Simulation summary

According to r2SCAN ΔSCF on r2SCAN+rVV10 geometries, a Cl atom (in Cl3MoO; bonded to Mo; one of 3 alike) of the adsorbed product of the step O-H* + MoOCl4 → O-MoOCl3* + HCl on low-cristobalite SiO2 (101) facet terminated by single silanols at 4.9/nm² (coverage 0.61 per nm²) (remark: not checked against measurements; the product may have lower forms) has a Cl 2p3/2 initial-state shift vs. Mo-bound Cl in MoOCl4(g) of 0.01 eV. According to r2SCAN ΔSCF on r2SCAN+rVV10 geometries, a Cl atom (bonded to Ta) of intact adsorbed TaCl5 on clean Ru(0001) (coverage 0.99 per nm²) (remark: not checked against measurements) has an initial-state part of the Cl 2p3/2 shift (relative to Cl bonded to Ta in gaseous TaCl5, 2.27 Å from its heavy neighbour, after adding the adsorbate-free surface's work function) of -1.47 eV. According to r2SCAN ΔSCF on r2SCAN+rVV10 geometries, a Cl atom (bonded to Nb) of intact adsorbed NbCl5 on bare RuAl (110) substrate (coverage 1.00 per nm²) (remark: not checked against measurements; at best metastable, as a reacted form is lower) has an initial-state part of the Cl 2p3/2 shift (relative to Cl bonded to Nb in gaseous NbCl5, 2.27 Å from its heavy neighbour, after adding the adsorbate-free surface's work function) of -2.10 eV. According to r2SCAN ΔSCF on r2SCAN+rVV10 geometries, a Cl atom (in ClMoO2; bonded to Mo) of the adsorbed product of the step O-H* + MoO2Cl2 → O-MoO2Cl* + HCl on Si(111) with a full monolayer of OH in on-top sites (coverage 0.87 per nm²) (remark: not checked against measurements; an idealized termination; the product may have lower forms) has a Cl 2p3/2 initial-state shift vs. Mo-bound Cl in MoO2Cl2(g) of -0.65 eV. At the r2SCAN ΔSCF on r2SCAN+rVV10 geometries level, a Cl atom (bonded to Mo; one of 2 alike) of intact adsorbed MoOCl4 on amorphous HfO2 with 6.7 OH per nm² (coverage 0.84 per nm²) (remark: not checked against measurements; one small patch, and a learned potential made the glass; at best metastable, as a reacted form is lower; a bond of the surface opens) shows a Cl 2p3/2 initial-state shift vs. Mo-bound Cl in MoOCl4(g) of -1.40 eV.